HSE06 on r2SCAN+rVV10 geometries predicts that perovskite-type CaTiO3 containing 2 K on Ca sites and 2 Nb on Ti sites per 8 formula units (single SQS, relaxed to zero stress) (remark: not checked against measurements; the perovskite cell's tilts and polarity may come from its cation order) has an E − 0.75 E(perovskite CaTiO3) − 0.25 E(perovskite KNbO3) of 104.7 meV per formula unit.